First-principles data

With r²SCAN on r²SCAN+rVV10 geometries, we obtain for a C atom (bonded to H, N and C; one of 2 alike) of intact adsorbed pyridine on Si(100)-(2×1):F with F–Si–Si–F dimers (coverage 0.85 per nm²) (remark: at best metastable, as a reacted form is lower; less sure, as electrons probably drifted into a level that the hole pulls down) a Bader atomic charge q(C) in the core-hole final state, hole charge counted of -0.72 e and a screening electrons gained by the adsorbate with the core hole (Bader count, which overstates charge transfer) of 0.44.
Calculations on a C atom (bonded to 2 C and N) of intact adsorbed aniline on bare, unpassivated (100) MgO (coverage 0.71 per nm²) with r²SCAN on r²SCAN+rVV10 geometries yield an atoms-in-molecules (AIM) charge on C in the ground state of 0.31 e, a Bader atomic charge q(C) in the core-hole final state, hole charge counted of -0.83 e and a screening electrons gained by the adsorbate with the core hole (Bader count, which overstates charge transfer) of 0.13.
With r²SCAN on r²SCAN+rVV10 geometries, we obtain for a C atom (in C6H6N; bonded to N and 2 C) of the adsorbed product of the step aniline → NHPh* + H* (aniline dissociates at a bond to H) on bare Cu(111) (coverage 1.14 per nm²) (remark: the product may have lower forms) an atoms-in-molecules (AIM) charge on C in the ground state of 0.34 e, a Bader atomic charge q(C) in the core-hole final state, hole charge counted of -0.86 e and a screening electrons gained by the adsorbate with the core hole (Bader count, which overstates charge transfer) of 0.67.
With r²SCAN on r²SCAN+rVV10 geometries, we obtain for a C atom (bonded to 3 H and C) of intact adsorbed EtSH on hydroxyl-covered monoclinic HfO2(-111) with OH densities of 2.3 nm⁻² (terminal) and 2.3 nm⁻² (bridging) (coverage 0.76 per nm²) an atoms-in-molecules (AIM) charge on C in the ground state of 0.04 e, a Bader atomic charge q(C) in the core-hole final state, hole charge counted of -1.09 e and a screening electrons gained by the adsorbate with the core hole (Bader count, which overstates charge transfer) of 0.11.
With r²SCAN on r²SCAN+rVV10 geometries, we obtain for a C atom (in C4H10AlO4; bonded to H, O and 2 C) of the adsorbed product of the step O-AlMe(OiPr)* + O3 → O-Al(OiPr)(CH2-OOOH)* (earlier: AlMe2(OiPr) monomer binds at O-H and loses Me as CH4) on α-cristobalite SiO2(101) surface with 4.9 single silanol groups per nm² (coverage 0.61 per nm²) (remark: the product may have lower forms) an atoms-in-molecules (AIM) charge on C in the ground state of 0.56 e, a Bader atomic charge q(C) in the core-hole final state, hole charge counted of -0.55 e and a screening electrons gained by the adsorbate with the core hole (Bader count, which overstates charge transfer) of 0.08.
Calculations on a C atom (bonded to H, 2 C and Ru, and to Ru of the surface; one of 2 alike) of intact adsorbed Ru(EtCp)2 on clean Ru(0001) surface (coverage 0.99 per nm²) with r²SCAN on r²SCAN+rVV10 geometries (remark: at best metastable, as a reacted form is lower) yield an atoms-in-molecules (AIM) charge on C in the ground state of -0.23 e, a Bader atomic charge q(C) in the core-hole final state, hole charge counted of -1.23 e and a screening electrons gained by the adsorbate with the core hole (Bader count, which overstates charge transfer) of 0.68.
Calculations on a C atom (bonded to 3 H and C) of gaseous trifluoroacetylacetone (enol) (Htfac) (isolated molecule) with r²SCAN on r²SCAN+rVV10 geometries yield an atoms-in-molecules (AIM) charge on C in the ground state of 0.00 e and a Bader atomic charge q(C) in the core-hole final state, hole charge counted of -1.11 e.
Calculations on a C atom (in C4H9S; bonded to 2 H and 2 C; one of 2 alike) of reacted BuSH (split into C4H9S (on W) and H (on W)) on bare W(110) (coverage 0.88 per nm²) with r²SCAN on r²SCAN+rVV10 geometries (remark: other products may be lower) yield an atoms-in-molecules (AIM) charge on C in the ground state of 0.03 e, a Bader atomic charge q(C) in the core-hole final state, hole charge counted of -1.08 e, a screening electrons gained by the adsorbate with the core hole (Bader count, which overstates charge transfer) of 0.43 and a CLS_max − CLS_min for C 1s over like atoms (initial state) of 0.19 eV.
Calculations on a pair made of substitutional P on the Si site and a Si-site vacancy in 4H-silicon carbide (P63mc) (4H polytype, charge -3, on the Si site with 4 C at 1.88 to 1.89 Å and the Si site with 4 C at 1.89 to 1.90 Å, atom: C with 1 P at 1.69 Å and 2 Si at 1.81 Å, 1.7 Å from the defect) with r2SCAN meta-GGA yield a QTAIM atomic charge of C in the ground state of -2.45 e and a shift in the QTAIM atomic charge of C from its value in the defect-free crystal of 0.28 e.
With r²SCAN on r²SCAN+rVV10 geometries, we obtain for a C atom (in C6H19N2Si, which has no bond to the surface; bonded to 3 H and Si; C-Si 1.84 Å) of reacted SiMe2(NMe2)2 (turned into C6H19N2Si (with H from the slab, with no bond to the surface)) on O/TiN(111) (1 ML in bulk-continuation N sites, 1/3 of the O present as OH) (coverage 1.08 per nm²) (remark: an idealized termination; other products may be lower; the hole is probably overscreened in this small cell; a charge-transfer final state, so the main line may lie higher) a Bader atomic charge q(C) in the core-hole final state, hole charge counted of -1.51 e and a screening electrons gained by the adsorbate with the core hole (Bader count, which overstates charge transfer) of 0.65.
Calculations on a C atom (in C2H5O3Zn; bonded to 2 H, O and C) of the adsorbed product of the step O-ZnEt* + O3 → O-Zn(CH2CH2-OOOH)* (earlier: ZnEt2 binds at O-H and loses Et as C2H6) on hydroxylated wz-ZnO(0001) (5.6 μ-OH nm⁻²) (coverage 0.92 per nm²) with r²SCAN on r²SCAN+rVV10 geometries (remark: the slab has an unscreened polarization field; the product may have lower forms) yield an atoms-in-molecules (AIM) charge on C in the ground state of 0.45 e, a Bader atomic charge q(C) in the core-hole final state, hole charge counted of -0.61 e and a screening electrons gained by the adsorbate with the core hole (Bader count, which overstates charge transfer) of 0.17.
With r²SCAN on r²SCAN+rVV10 geometries, we obtain for a C atom (bonded to 3 H and C; one of 2 alike) of intact adsorbed tricarbonyl(2,3-dimethylbutadiene)ruthenium on bare, unpassivated (110) RuAl (coverage 1.00 per nm²) (remark: at best metastable, as a reacted form is lower) an atoms-in-molecules (AIM) charge on C in the ground state of -0.01 e and a CLS_max − CLS_min for C 1s over like atoms (initial state) of 0.09 eV.
Calculations on a C atom (bonded to 3 H and S) of intact adsorbed MeSO3H on clean Mo(110) surface (coverage 0.89 per nm²) with r²SCAN on r²SCAN+rVV10 geometries (remark: at best metastable, as a reacted form is lower; the hole is probably overscreened in this small cell; a charge-transfer final state, so the main line may lie higher) yield a Bader atomic charge q(C) in the core-hole final state, hole charge counted of -1.20 e and a screening electrons gained by the adsorbate with the core hole (Bader count, which overstates charge transfer) of 0.64.
Calculations on a C atom (bonded to H and 2 C) of intact adsorbed hexafluoroacetylacetone (enol) on OH-terminated m-ZrO2(-111) (4.5 bridging OH nm⁻²) (coverage 0.75 per nm²) with r²SCAN on r²SCAN+rVV10 geometries (remark: at best metastable, as a reacted form is lower; a bond of the surface opens) yield an atoms-in-molecules (AIM) charge on C in the ground state of 0.14 e, a Bader atomic charge q(C) in the core-hole final state, hole charge counted of -1.21 e and a screening electrons gained by the adsorbate with the core hole (Bader count, which overstates charge transfer) of 0.18.
With r²SCAN on r²SCAN+rVV10 geometries, we obtain for a C atom (in C6O6W; bonded to O and W; 1.7 Å above the adsorbate-free surface's top heavy atom; one of 4 alike) of reacted W(CO)6 (inserted into a surface Si-N bond) on NH2/NH-terminated a-Si3N4 (4.3 NH2 nm⁻², 4.3 NH nm⁻²) (coverage 0.86 per nm²) (remark: one small patch, and a learned potential made the glass; the surface is metastable, as it has a lower form; other products may be lower) an atoms-in-molecules (AIM) charge on C in the ground state of 0.82 e, a Bader atomic charge q(C) in the core-hole final state, hole charge counted of 0.26 e, a screening electrons gained by the adsorbate with the core hole (Bader count, which overstates charge transfer) of 0.14 and a CLS_max − CLS_min for C 1s over like atoms (initial state) of 0.08 eV.
With r²SCAN on r²SCAN+rVV10 geometries, we obtain for a C atom (in C5HF6O2, which has no bond to the surface; bonded to H and 2 C) of reacted hexafluoroacetylacetone (enol) (split into C5HF6O2 (with no bond to the surface) and H (on N)) on AlN(0001) with its top Al layer fully capped by NH2 and NH3 in a 3:1 ratio (coverage 1.00 per nm²) (remark: the slab has an unscreened polarization field; other products may be lower) an atoms-in-molecules (AIM) charge on C in the ground state of 0.06 e, a Bader atomic charge q(C) in the core-hole final state, hole charge counted of -1.23 e and a screening electrons gained by the adsorbate with the core hole (Bader count, which overstates charge transfer) of 0.08.
Calculations on interstitial C atom at an intrinsic stacking fault (ISF) on (111) in iridium (Ir) (Fm-3m) with r2SCAN meta-GGA yield a net atomic charge of C from Bader analysis, lowest-energy site in the fault of -0.69 e, a shortest interatomic distance from C at its lowest-energy position in the fault of 2.031 Å, a carbon Bader net charge away from the fault (bulk-like site) of -0.67 e, a C nearest-neighbour distance far from the fault plane of 2.032 Å and a relaxation volume far from the fault of 8.2 Å3.
Calculations on a C atom (bonded to 3 H and C; 3.4 Å above the adsorbate-free surface's top heavy atom; one of 3 alike) of intact adsorbed Si(OEt)4 on clean Rh(111) surface (coverage 1.01 per nm²) with r²SCAN on r²SCAN+rVV10 geometries (remark: the hole is probably overscreened in this small cell) yield a Bader atomic charge q(C) in the core-hole final state, hole charge counted of -1.10 e and a screening electrons gained by the adsorbate with the core hole (Bader count, which overstates charge transfer) of 0.40.
With r²SCAN on r²SCAN+rVV10 geometries, we obtain for a C atom (in CH3Al; bonded to 3 H and Al) of reacted AlHMe2 (split into CH3Al (on Co and Si), H (on Co and Si) and CH3 (on Si)) on (111)-oriented CoSi2 with a bare surface ending in the atomic planes Si, Co, Si (coverage 0.91 per nm²) (remark: other products may be lower) an atoms-in-molecules (AIM) charge on C in the ground state of -0.73 e, a Bader atomic charge q(C) in the core-hole final state, hole charge counted of -1.35 e and a screening electrons gained by the adsorbate with the core hole (Bader count, which overstates charge transfer) of 0.47.
With r²SCAN on r²SCAN+rVV10 geometries, we obtain for a C atom (in CO; bonded to O, and to Ni of the surface) of reacted CO2 (split into O (on Al and Ni) and CO (on Ni)) on bare, unpassivated (110) NiAl (coverage 1.08 per nm²) (remark: other products may be lower) an atoms-in-molecules (AIM) charge on C in the ground state of 0.91 e, a Bader atomic charge q(C) in the core-hole final state, hole charge counted of 0.20 e and a screening electrons gained by the adsorbate with the core hole (Bader count, which overstates charge transfer) of 1.10.
With r²SCAN on r²SCAN+rVV10 geometries, we obtain for a C atom (bonded to 3 H and C; C-C 1.53 Å; one of 2 alike) of gaseous (di-sec-butylamino)silane (SiH3(NsBu2)) (isolated molecule) an atoms-in-molecules (AIM) charge on C in the ground state of 0.01 e, a Bader atomic charge q(C) in the core-hole final state, hole charge counted of -1.09 e and a CLS_max − CLS_min for C 1s over like atoms (initial state) of 0.11 eV.